Relaxed structures from a DFT study of the aqueous cleavage of the Si-Ge bond of SiF3-GeH3 (a cluster model of SiGe) by water; 3 further explicit waters

They can include metastable forms and fragments. Learned potentials proposed many of the starting structures.

The products' complex (3 F, 1 Ge, 11 H, 4 O and 1 Si atoms, singlet), relaxed in B3LYP-D4 in a continuum of water:
20
pbc="F F F"
F 3.099 2.148 1.803
Si 1.927 1.166 1.366
F 1.613 0.277 2.646
F 0.641 2.095 1.173
Ge -1.125 -1.766 1.322
O 2.354 0.366 0.083
O -1.278 -0.282 -2.17
O -1.327 2.235 -1.069
O 1.13 -1.222 -1.445
H -1.912 -2.392 0.157
H 0.243 -2.454 1.455
H -1.918 -1.943 2.63
H 1.814 -0.276 -0.527
H -0.928 -0.267 1.048
H -1.923 -0.826 -1.692
H -1.346 0.615 -1.759
H -2.199 2.503 -0.739
H -0.753 2.246 -0.285
H 0.24 -0.878 -1.74
H 1.648 -1.343 -2.256
